Computed values

PBE gives AsGa2AlN4 (Pm) an average volume per atom of 12.3 Å³/atom.